orthorhombic Ni₃Ag₃Sn₂ (Pmm2), (010) plane strained biaxially by -0.5%
functional: PBEsol
density of states within about 0.2 eV of the Fermi level: 0.596 states/eV per atom
energy relative to the unstrained cell: 0.368 meV/atom
mean in-plane stress, positive in tension: -0.773 GPa